[HSE06] hafnium silicate (space group I4_1/amd), vacancy on the Si sublattice (V_Si), N↑ − N↓ equivalent to 4 μB at q = +2 and 3 μB at q = +1, higher-lying local minimum at q = +1 (remark: the same atoms are lower as another defect; such barriers missed their lab check, and real ones can be far lower): hole capture barrier E_b (classical, CCD, initial charge state q = +1) = 0.08 eV, Marcus barrier for hole capture in charge state +1 = 0.08 eV
[harmonic transition-state theory on r2SCAN+rVV10//rev-vdW-DF2] CH3NH(ads) → CH3(ads) + NH(ads) on TiSi(210) (Si termination, cell axes b < c < a) (remark: the same calculation in rev-vdW-DF2 missed its lab check on barriers): decadic logarithm of the forward rate coefficient in s⁻¹ at 200 °C = -0.9, decadic logarithm of the forward rate coefficient in s⁻¹ at 300 °C = 1.6, decadic logarithm of the forward rate coefficient in s⁻¹ at 400 °C = 3.4, log10(k_rev/s⁻¹) at 300 °C, per site at unit coverages = -5.7
[PBEsol on HSE06 geometries] silicon, vacancy–vacancy defect pair (V_Si–V_Si), charge -1, spin 1/2, about Cs symmetry, nucleus: Si with 3 Si at 2.34 to 2.35 Å, with the most spin (remark: the ground state is unsure; may not be the lowest state of this charge; another electronic state than HSE06's; may be spin-contaminated; not the lowest state that a search found): Voronoi spin population of the atom = 0.016 electrons
[r2SCAN ΔSCF on r2SCAN+rVV10 geometries] (0001)-oriented β-Si3N4 with surface concentrations of 6.0 × 10¹⁴ OH/cm² and 6.0 × 10¹⁴ NH/cm², C atom (in C3H9Si; bonded to 3 H and Si; one of 3 alike) of the adsorbed product of the step O-H* + SiMe3(NMe2) → O-SiMe3* + HNMe2, surface concentration Γ = 0.67 nm⁻² (remark: not checked against measurements; the surface is metastable, as it has a lower form; the product may have lower forms): binding-energy offset of the C 1s XPS peak from that of C bonded to 3 H and one Si in gas-phase N-(trimethylsilyl)dimethylamine = -0.05 eV, C 1s BE shift (initial-state only, vs. C bound to 3 H and Si in TMSDMA gas) = 0.78 eV, C 1s final-state shift relative to C bonded to 3 H and Si in gas-phase DMATMS = -0.83 eV
[CCSD(T)//PBE0-D3(BJ)] gas-phase reaction SeMe(vinyl) → SeMe + vinyl (remark: not checked against measurements): bond strength as the dissociation enthalpy at T = 298 K = 307.7 kJ mol⁻¹
[r2SCAN + transition-state theory with r2SCAN vibrations] hafnium disilicide (space group Cmcm), Si excess of 0.2 at.% (remark: this method missed its lab check on diffusion in compounds; a lower path may exist): E_a of the formula-unit net-transport diffusivity (not tracer) at 300 °C, ∥ c = 3.56 eV, log10[D_f.u. (cm² s⁻¹)] for net mass transport, not tracer diffusion, at 100 °C, ∥ c = -49.4, log10[D_f.u. (cm² s⁻¹)] for net mass transport, not tracer diffusion, at 300 °C, ∥ c = -32.6, log10[D_f.u. (cm² s⁻¹)] for net mass transport, not tracer diffusion, at 400 °C, ∥ c = -28.0, pre-exponential factor of the net-transport (non-tracer) diffusion coefficient of whole formula units along the c axis = 0.05 cm²/s, diffusional activation volume, net transport of stoichiometric formula units rather than tracer, c direction = 1.12 atomic volumes
[r2SCAN+rVV10] free-standing (011) slab of polar orthorhombic (Pca21) ZrO2 with 8 cation layers, clean slab at +1.5% equibiaxial strain, polar axis along [001], surfaces named for the initial (as-cut) polarization direction (remark: not checked against measurements; the film left that phase as it relaxed, and what it became depends on the search): ⟨d_M–O⟩ for μ_3-O at the negative polar surface = 2.17 angstrom, average Bader charge of 3-fold cation-coordinated oxygen at the negatively polarized surface = -1.32 e
[PBE0-D3(BJ) on r2SCAN+rVV10 geometries] MgSiO3 (amorphous), reaction Mg-O + H2O → Mg-OH + H-O of one molecule with one Mg-O bond, one representative site: d(Mg–O) = 2.35 Å, attacked Mg neighbors 6 O, leaving O neighbors 1 Si + 3 Mg, ∠Mg–O–X = 79°, 113°, 126° from this bond (remark: the same calculation in r2SCAN+rVV10 missed its lab check on reaction energies; a learned potential made the glass; other bonds change too; the search is unsure in glasses with a metal; the molecule falls apart with no barrier): ΔE_rxn (vs. free molecule + empty glass, negative = favourable) = 0.27 eV